Fe(OH)2 (P-3m1), compare: mixture / DFT-PBEsol / GGA-PBEsol bandgap E_g: 0.00 eV
Ca3SiO (Pnma, #62) / DFT-r2SCAN / magnetization M: 0.00 μ_B/atom